Task: estimate the HSE12 result for Zr3SeTe5 (P3m1).
Answer: computed energy gap 0.00 eV

Task: estimate the optB88-vdW result for rhombohedral Rb2InBiI6 (R3).
Answer: frequency of the lowest Γ-point optical mode (negative values denote imaginary frequencies) 26.37 cm^-1

Task: estimate the PBEsol result for hexagonal ZrVB4 (P6/mmm) ((1,1) superlattice) (remark: doubtful: two programs disagree under PBEsol).
Answer: ρ(300 K) 8.3 μΩ·cm

Q: What does LDA give for Ti3AuAl2 (P4/mmm)?
A: The E_f is -0.44 eV per atom.